First-principles data

Zn₆P₃BrCl₂ in P31m, No. 157 was studied in PBEsol+D3(BJ), where its formation energy per atom equals -0.26 eV atom⁻¹.
Within PBEsol, TiN is found to have a density of states within about 0.2 eV of the Fermi energy of 0.419 states/eV per atom and a mean Fermi velocity ⟨vF⟩ of 7.121 10⁵ m/s.
Neutral Ga on the Zn site (Ga_Zn) in defect chalcopyrite ZnGa₂Te₄ in I4̄, No. 82 (35-atom cell, from the pure elements) was studied in PBE, where its ΔEf equals 0.68 eV.
Within PBE, the (110) surface of Fe3Al in Fm-3m (8.1 Å film) is found to have a magnetic moment of 1.68 μ_B/atom.
The (100) surface of Sc2S2Se in I-4m2 (7.6 Å film) was studied in PET-OMAD-S (machine-learned potential), where its surface energy per unit area equals 0.48 J/m2.
Within PBEsol, the (11-20) surface of MgCdSSe in P3m1 (12.5 Å film) is found to have a surface energy per unit area of 0.42 J/m2.
Bi incorporated on the Ge sublattice (Bi_Ge) (site 1 of 2) in SnGe₂Sb₂Te₆ in Cm, No. 8 (1 in 6) was studied in rVV10 (remark: doubtful), where its density of states within about 0.4 eV of the Fermi energy equals 0.271 states/eV per atom.
Within HSE06@PBE, a CdHgZnTe₃(100) slab in Imm2, No. 44 (4.5 Å film) is found to have a calculated min. direct gap of 2.325 eV.